DFT results

compound, system, functional, remark, electron affinity [eV]
TlI, "sheet, +1.5% biaxial strain in its plane", r2SCAN+rVV10, -, 2.34
ordered Hg₀.₅Zn₀.₅Cl₂, nanosheet, HSE06@PBE, -, 4.30
BiSbIBr₅, "nanosheet, in-plane εxx = εyy = +1.5%", DFT-LDA, doubtful, 4.75
VReSe₂S₂, "nanosheet, uniaxial ΔL/L0 = -1% along the in-plane direction orthogonal to a shortest lattice vector", GGA-PBEsol, doubtful, 4.32
ordered PtSe₀.₂₅S₁.₇₅, "nanosheet, in-plane εxx = εyy = +2%", HSE06@PBE, doubtful, 4.54
ordered GeS₀.₅Se₀.₅, nanosheet, DFT-LDA, -, 3.53
In₃Al₂GaSe₆, "nanosheet, in-plane εxx = εyy = +1.5%", PBEsol+D3(BJ), doubtful, 4.32
MoSTe, "nanosheet, uniaxially strained by +2% along a shortest lattice vector, transverse dimensions unchanged", GGA-PBE, doubtful, 4.96
BiSbS₃, "nanosheet, in-plane εxx = εyy = +0.8%", r²SCAN, doubtful, 5.42
GeSe, "nanosheet, uniaxial Δa/a0 = +1.5%, with a the shortest lattice vector", DFT-LDA, -, 3.64
BiSbTe3, "sheet, +1.5% biaxial strain in its plane", GGA-PBEsol, -, 4.62
HfZrS4, "sheet, +2.4% uniaxial strain along a shortest lattice vector, other dimensions held", DFT-LDA, -, 5.48
GeSb₂S₄, nanosheet, DFT-LDA, doubtful, 4.94
MgO, nanosheet, GGA-PBE, -, 1.99
InSbSeTe₂, "nanosheet, in-plane εxx = εyy = +1%", DFT-LDA, doubtful, 5.14
ordered In₀.₅Ga₀.₅S₀.₂₅Se₀.₇₅, "nanosheet, in-plane εxx = εyy = +2.4%", PW91, doubtful, 4.82
In2TeSe, sheet, GGA-PBEsol, -, 3.78
GaS, "nanosheet, in-plane εxx = εyy = +3%", HSE06@PBE, -, 3.84
GeBi₂STe₃, "nanosheet, +4.5% in-plane uniaxial strain perpendicular to the shortest lattice vector, other dimensions fixed", HSE, "doubtful: the step to a band edge, which was taken from another method's bands, may not hold here", 5.38
GaSe, "nanosheet, uniaxial Δa/a0 = +1%, with a the shortest lattice vector", r²SCAN, -, 3.66
ordered In₀.₅Ga₀.₅S₀.₅Se₀.₅, "nanosheet, uniaxial ΔL/L0 = +1.2% along the in-plane direction orthogonal to a shortest lattice vector", PBEsol+D3(BJ), doubtful, 4.72
ZrSeTe, sheet, GGA-PBE, doubtful, 5.14
ordered CrI₀.₅Br₂.₅, nanosheet, HSEsol, doubtful, 4.50
BiCl₃, nanosheet, revPBE, -, 4.28